Within Stillinger-Weber (force field), trigonal CdHgZn4Se6 in #156 (remark: without LO-TO splitting) is found to have a top zone-centre optical mode of 328 cm^-1.
tetragonal strontium tin oxide in #140 (pressure: 1.5 GPa) was studied in r²SCAN, where its median optical excitation energy equals 9.642 eV.